DFT results

| Crystal | Case | Theory | Remark | Log10 of the rate constant of the reaction from the adsorbed state in s⁻¹ (250 °C) |
|---|---|---|---|---|
| amorphous SiO2 with 4.1 OH per nm² | reaction O-[C3H9Si]* + HfCp(NMe2)3 → O-Hf(C5H5)(NMe2)2* + [C3H9Si]NMe2 (HfCp(NMe2)3 = (cyclopentadienyl)tris(dimethylamido)hafnium) at a full inhibitor layer of (dimethylamino)trimethylsilane (bound by SiMe3(NMe2) + H* → SiC3H9* + C2H7N; 2.8 per nm²), less one molecule per cell,, 1.45 nm² cell, gas at 10 Pa | transition-state theory on rev-vdW-DF2//r2SCAN+rVV10 | not checked against measurements; one patch of a glass that a learned potential made; the slab has a lower form; with estimated vibrations | -15.2 |